{"formula": "NaLi5Br2I4", "sg": "No. 65", "xc": "GGA-PBEsol", "⟨ε∞⟩": 3.931, "isotropically averaged refractive index n(λ → ∞)": 1.983}
{"formula": "Ba2AuAs", "sg": "No. 166", "xc": "GGA-PBEsol", "remark": "doubtful", "⟨ε∞⟩": 13.23, "κl,avg (300 K) [W/(m·K)]": 1.175, "in-plane (⊥ c) lattice thermal conductivity at 300 K [W/(m·K)]": 1.233, "lattice thermal conductivity κL along c at 300 K [W/(m·K)]": 1.058, "directionally averaged lattice thermal conductivity at 300 K without isotope scattering [W/(m·K)]": 1.175, "isotropically averaged refractive index n(λ → ∞)": 3.637}
{"formula": "AuZn2AlTe4", "sg": "I-42m", "case": "on the lattice of AgZn2AlTe4", "xc": "r²SCAN", "remark": "doubtful", "⟨ε∞⟩": 9.016, "isotropically averaged refractive index n(λ → ∞)": 3.003}
{"formula": "Mg2Cd2HgTe5", "sg": "No. 44", "case": "under biaxial strain of -1.6% in the (100) plane", "xc": "GGA-PBEsol", "remark": "doubtful", "⟨ε∞⟩": 8.114, "isotropically averaged refractive index n(λ → ∞)": 2.849}
{"formula": "Na2LiSb", "sg": "No. 194", "xc": "GGA-PBEsol", "remark": "doubtful", "⟨ε∞⟩": 8.462, "κl,avg (300 K) [W/(m·K)]": 2.271, "in-plane (⊥ c) lattice thermal conductivity at 300 K [W/(m·K)]": 2.424, "lattice thermal conductivity κL along c at 300 K [W/(m·K)]": 1.965, "directionally averaged lattice thermal conductivity at 300 K without isotope scattering [W/(m·K)]": 2.284, "isotropically averaged refractive index n(λ → ∞)": 2.909}
{"formula": "GeSnSSe", "sg": "No. 8", "xc": "GGA-PBEsol", "remark": "doubtful", "⟨ε∞⟩": 20.96, "isotropically averaged refractive index n(λ → ∞)": 4.579}
{"formula": "ZnSeF", "sg": "C2", "xc": "GGA-PBEsol", "⟨ε∞⟩": 4.654, "isotropically averaged refractive index n(λ → ∞)": 2.157}
{"formula": "AlInN2", "sg": "No. 115", "xc": "N12", "remark": "doubtful", "⟨ε∞⟩": 6.099, "isotropically averaged refractive index n(λ → ∞)": 2.470}
{"formula": "MgCdZn2O4", "sg": "R3m", "xc": "r²SCAN", "remark": "doubtful", "⟨ε∞⟩": 4.484, "isotropically averaged refractive index n(λ → ∞)": 2.118}
{"formula": "MgHfIrTl", "sg": "No. 216", "xc": "PBEsol+D3(BJ)-ATM", "remark": "doubtful", "⟨ε∞⟩": 21.06, "isotropically averaged refractive index n(λ → ∞)": 4.589}
{"formula": "KRb3Br3ClF4", "sg": "No. 38", "xc": "r²SCAN", "⟨ε∞⟩": 2.622, "isotropically averaged refractive index n(λ → ∞)": 1.619}
{"formula": "Mg2CuInSe4", "sg": "I-42m", "xc": "GGA-PBEsol", "remark": "doubtful", "⟨ε∞⟩": 7.861, "κl,avg (300 K) [W/(m·K)]": 6.428, "in-plane (⊥ c) lattice thermal conductivity at 300 K [W/(m·K)]": 6.856, "lattice thermal conductivity κL along c at 300 K [W/(m·K)]": 5.571, "directionally averaged lattice thermal conductivity at 300 K without isotope scattering [W/(m·K)]": 6.538, "isotropically averaged refractive index n(λ → ∞)": 2.804}
{"formula": "MgY4Se7", "sg": "No. 8", "case": "under uniaxial strain of +3% in the [010] direction", "xc": "r²SCAN", "remark": "doubtful: the cells may differ in a second way, such as a distortion that only some of them made, so their differences needn't come from the stated change", "⟨ε∞⟩": 7.159}
{"formula": "Hf2PbGeO8", "sg": "No. 65", "xc": "GGA-PBEsol", "remark": "doubtful", "⟨ε∞⟩": 5.349, "κl,avg (300 K) [W/(m·K)]": 13.49, "directionally averaged lattice thermal conductivity at 300 K without isotope scattering [W/(m·K)]": 13.57, "isotropically averaged refractive index n(λ → ∞)": 2.313}
{"formula": "Rb2Pb2STe2", "sg": "No. 12", "xc": "GGA-PBEsol", "remark": "doubtful", "⟨ε∞⟩": 7.144, "isotropically averaged refractive index n(λ → ∞)": 2.673}
{"formula": "MgCd2AsClI2", "sg": "No. 6", "case": "lattice fixed to that of MgZn2AsClI2", "xc": "GGA-PBEsol", "remark": "doubtful", "⟨ε∞⟩": 5.857, "isotropically averaged refractive index n(λ → ∞)": 2.420}